DFT results

formula	space group	functional	optical absorption per unit volume of a small spherical particle in water between 400 and 700 nm [μm²/μm³]	optical absorption per unit volume of a small spherical particle in water between 700 and 1350 nm [μm²/μm³]
hexagonal SbSr	P6<sub>3</sub>/mmc, #194	r2SCAN+rVV10	23	0.76
tetragonal Ca<sub>2</sub>P<sub>3</sub>Pt<sub>7</sub>Ti	I-4m2, #119	DFT-r2SCAN	14	4.2
VCuSb	P4/nmm	DFT-r2SCAN	11	5.4
CrZn12	I4/mmm	DFT-r2SCAN	7.7	3.0
tetragonal Co<sub>4</sub>FeIr	P4/mmm, #123	DFT-r2SCAN	14	4.3
hexagonal Mg<sub>7</sub>Sn	P-6m2, #187	DFT-r2SCAN	6.0	1.6
monoclinic GeNb<sub>8</sub>Sn<sub>2</sub>	C2/m, #12	DFT-r2SCAN	10	3.8
Ba2CaAsO6	Fm-3m	DFT-r2SCAN	0.99	9.3
TaVCrRu	F-43m	DFT-r2SCAN	9.1	2.1
orthorhombic AgAu<sub>2</sub>In<sub>3</sub>SrY<sub>2</sub>	Amm2, #38	DFT-r2SCAN	17	4.0
rhombohedral Pb<sub>2</sub>Sb<sub>2</sub>Sr	R-3m, #166	r2SCAN+rVV10	6.5	1.7
tetragonal GePdSn<sub>2</sub>Sr	I4mm, #107	DFT-r2SCAN	13	5.7
tetragonal ordered Fe<sub>3</sub>Ga<sub>0.5</sub>Al<sub>0.5</sub>	P4/mmm, #123	DFT-r2SCAN	15	3.1
tetragonal CuGaPd<sub>6</sub>	P4/mmm, #123	DFT-r2SCAN	19	4.3
orthorhombic La<sub>3</sub>Zn	Immm, #71	DFT-r2SCAN	16	4.0
hexagonal GeHfPd	P-62m, #189	DFT-r2SCAN	12	5.1